Computed values

Calculations on Al4W5 in P-3m1 with PET-OMAD-S (machine-learned potential) (remark: doubtful: the cell is unstable against strain in DFT) yield a C11 of 302.8 GPa, a C12 of 189.9 GPa, a C13 of 97.00 GPa, a C33 of 402.0 GPa and a C44 of -163.6 GPa. With SevenNet-l3i5 (machine-learned potential), we obtain for Cu₃Nb₂Ti₄ in P3̄m1 a C11 of 158.3 GPa, a C12 of 95.90 GPa, a C13 of 63.01 GPa, a C33 of 219.5 GPa and a C44 of 2.35 GPa. Calculations on ClLiO₄ in P4₂/nmc with DFT-PBEsol yield a C11 of 4.47 GPa, a C12 of 3.63 GPa, a C13 of 4.51 GPa, a C33 of 78.35 GPa and a C44 of -0.52 GPa. With MACE-MPA-0+D3(BJ) (machine-learned potential), we obtain for lutetium niobate in I4₁/amd a C11 of 244.8 GPa, a C12 of 106.7 GPa, a C13 of 84.23 GPa, a C33 of 242.6 GPa and a C44 of -50.72 GPa. Calculations on AgCd₅ in I4/mcm with PET-OMat-S (machine-learned potential) (remark: doubtful: the cell is unstable against strain in DFT) yield a C11 of 47.62 GPa, a C12 of 48.02 GPa, a C13 of 35.61 GPa, a C33 of 90.96 GPa and a C44 of 8.59 GPa. With WC, we obtain for As₂CNa₂ in I4/mmm (remark: doubtful: the cell is unstable against strain in DFT) a C11 of 37.80 GPa, a C12 of 7.57 GPa, a C13 of 5.97 GPa, a C33 of 4.11 GPa and a C44 of -4.97 GPa. Calculations on Al₃Co₄Ta in I4/mmm with EAM (force field) yield a C11 of 149.8 GPa, a C12 of 20.51 GPa, a C13 of 99.48 GPa, a C33 of 151.5 GPa and a C44 of 49.10 GPa. With MACE-MPA-0 (machine-learned potential), we obtain for BaCu2Ga2 in P4/nmm a C11 of 89.47 GPa, a C12 of 13.53 GPa, a C13 of 32.50 GPa, a C33 of 45.03 GPa and a C44 of -92.69 GPa. With MACE-MPA-0 (machine-learned potential), we obtain for HfNbSe₈Zr₂ in I4/mmm a C11 of 110.8 GPa, a C12 of 61.87 GPa, a C13 of 62.74 GPa, a C33 of 110.7 GPa and a C44 of -1.31 GPa. Calculations on Ge₅In₂ in R3̄m with PET-OMat-S (machine-learned potential) yield a C11 of 60.46 GPa, a C12 of 42.94 GPa, a C13 of 18.88 GPa, a C33 of 46.63 GPa and a C44 of 8.30 GPa. Calculations on AsBaCdNa in P4/nmm (in the unit cell of NaBaCdSb) with DFT-PBEsol yield a C11 of 25.10 GPa, a C12 of 19.66 GPa, a C13 of 9.47 GPa, a C33 of 22.15 GPa and a C44 of 7.11 GPa. Calculations on dhcp palladium with GFN1-xTB (tight binding) yield a C11 of 140.6 GPa, a C12 of 172.2 GPa, a C13 of 137.0 GPa, a C33 of 177.1 GPa and a C44 of 10.25 GPa. With CHGNet 0.3.0 (machine-learned potential), we obtain for HfIr₂Mn in Fm3̄m a C11 of 127.6 GPa, a C12 of 120.8 GPa and a C44 of -39.60 GPa. With MACE-MPA-0 (machine-learned potential), we obtain for CrFe₅Ni in R3m a C11 of 206.5 GPa, a C12 of 83.38 GPa, a C13 of 52.78 GPa, a C33 of 247.7 GPa and a C44 of 28.74 GPa. Calculations on Li3MoO3Cl3 in R3 with PET-OMAD-S (machine-learned potential) yield a C11 of 13.92 GPa, a C12 of 68.58 GPa, a C13 of 12.31 GPa, a C33 of 78.49 GPa and a C44 of -7.19 GPa. Calculations on CdMgS₄SnZn in I4̄ with PET-OMAD-S (machine-learned potential) yield a C11 of 75.38 GPa, a C12 of 56.96 GPa, a C13 of 49.27 GPa, a C33 of 51.55 GPa and a C44 of -4.49 GPa. Calculations on CuPt in Pm3̄m with EAM (force field) (remark: doubtful: the cell is unstable against strain in DFT) yield a C11 of 182.7 GPa, a C12 of 186.7 GPa and a C44 of 90.74 GPa. Calculations on AsHgSr in P6̄m2 with vdW-DF (remark: doubtful: the cell is unstable against strain in DFT) yield a C11 of 27.35 GPa, a C12 of 82.32 GPa, a C13 of 18.45 GPa, a C33 of 59.04 GPa and a C44 of 16.11 GPa. Calculations on potassium hexabromopalladate(IV) in R3̄ with PET-OMat-S+D3(BJ) (machine-learned potential) (remark: doubtful: the cell is unstable against strain in DFT) yield a C11 of 18.89 GPa, a C12 of 20.45 GPa, a C13 of 13.06 GPa, a C33 of 28.44 GPa and a C44 of 3.89 GPa. With DFT-PBEsol, we obtain for AlAs₃B₅Sb₃ in P3m1 (remark: doubtful: the cell is unstable against strain in DFT) a C11 of 160.3 GPa, a C12 of 35.60 GPa, a C13 of 91.46 GPa, a C33 of 178.7 GPa and a C44 of -27.54 GPa. With SevenNet-0 (machine-learned potential), we obtain for NbNi₂Si in Fm3̄m a C11 of 189.9 GPa, a C12 of 223.3 GPa and a C44 of 21.19 GPa. With DFT (LDA), we obtain for iridium monosilicide in Pm3̄m (remark: doubtful: the cell is unstable against strain in DFT) a C11 of 129.1 GPa, a C12 of 348.7 GPa and a C44 of 103.7 GPa. With PET-MAD-S 1.6 (machine-learned potential), we obtain for Cl₂IInLi₂ in I4̄2m a C11 of 19.06 GPa, a C12 of 24.04 GPa, a C13 of 16.73 GPa, a C33 of 27.61 GPa and a C44 of -3.62 GPa. Calculations on AtHg in Fm3̄m with DFT (LDA) (remark: doubtful: the cell is unstable against strain in DFT) yield a C11 of 31.96 GPa, a C12 of 38.58 GPa and a C44 of 4.64 GPa. Calculations on tellurium hexafluoride in Im3̄m (pressure: 6 GPa) with rev-vdW-DF2 yield a C11 of 149.6 GPa, a C12 of 11.17 GPa and a C44 of -9.63 GPa. With PET-OMat-S (machine-learned potential), we obtain for Al₅PtTi₄ in P4/m a C11 of 203.3 GPa, a C12 of 44.89 GPa, a C13 of 94.99 GPa, a C33 of 179.0 GPa and a C44 of 74.08 GPa. With optB88-vdW, we obtain for carbon disulfide in P4₂/mnm (pressure: 4 GPa) a C11 of 30.58 GPa, a C12 of 31.21 GPa, a C13 of 21.72 GPa, a C33 of 40.36 GPa and a C44 of 10.40 GPa. Calculations on Co₂Fe₂GaIr₂Si in P4̄m2 with DFT-PBEsol yield a C11 of 322.3 GPa, a C12 of 160.6 GPa, a C13 of 218.7 GPa, a C33 of 291.0 GPa, a C44 of 103.5 GPa and a Poisson's ratio (Hill) of 0.353. With SevenNet-l3i5 (machine-learned potential), we obtain for Ca₂MgSe₇Si₂ in P4̄2₁m a C11 of 37.17 GPa, a C12 of 17.78 GPa, a C13 of 7.03 GPa, a C33 of 51.50 GPa and a C44 of -0.29 GPa. Calculations on HfMnPtRh in F4̄3m with DFT-PBEsol (remark: doubtful: the cell is unstable against strain in DFT) yield a C11 of 120.4 GPa, a C12 of 225.9 GPa and a C44 of 84.76 GPa. Calculations on LaNbO₆Sn₂ in R3̄ with SevenNet-0 (machine-learned potential) yield a C11 of 93.68 GPa, a C12 of 98.91 GPa, a C13 of 34.88 GPa, a C33 of 89.66 GPa and a C44 of 38.29 GPa. With PET-OMat-S (machine-learned potential), we obtain for tantalum in Fm3̄m (remark: doubtful: the cell is unstable against strain in DFT) a C11 of 46.32 GPa, a C12 of 212.9 GPa and a C44 of 25.03 GPa.